{"compound": "Nb₂Ta₃", "space_group": "C2/m, #12", "method": "rVV10", "density of electronic states g(E) within roughly 0.2 eV on either side of the Fermi level [states/eV per atom]": 1.422}
{"compound": "HfTiNi₂W₂", "space_group": "Imm2, #44", "method": "LDA", "density of electronic states g(E) within roughly 0.4 eV on either side of the Fermi level [states/eV per atom]": 1.202}
{"compound": "Ba₂SrSO₆", "space_group": "Fm-3m, #225", "method": "LDA", "average volume per atom [A^3/atom]": 13.2}
{"compound": "MgIn₂GeN₄", "space_group": "I-4, #82", "system": "using the MgGa₂GeN₄ cell parameters", "method": "HSE06", "calculated VBM–CBM gap [eV]": 2.86}
{"compound": "NaBaLaCl₆", "space_group": "P3, #143", "method": "PBEsol", "lowest optical phonon frequency at Γ (imaginary shown as negative) [cm-1]": 64.55, "average ε∞": 3.522, "static refractive index n(0) averaged over directions": 1.877, "ne − no": 0.045}
{"compound": "Al₅P₄As", "space_group": "I-4m2, #119", "system": "external pressure of 1 GPa", "method": "GFN1-xTB (tight binding)", "average volume per atom [A^3/atom]": 21.2}
{"compound": "MnCo₂Pd", "space_group": "P4mm, #99", "system": "external pressure of 9 GPa", "method": "r2SCAN", "average volume per atom [A^3/atom]": 12.2}
{"compound": "TaTiNb4Si4", "space_group": "P4/m", "system": "-0.5% biaxial strain in the (001) plane", "method": "r2SCAN", "lattice constant a [Å]": 6.653, "cell length c [Å]": 3.515, "density [g/cm3]": 7.609, "average distance from each atom to its closest neighbor [Å]": 2.513, "shortest Si nearest-neighbour distance [Å]": 2.398, "largest Si–ligand distance in the first coordination shell [Å]": 2.687}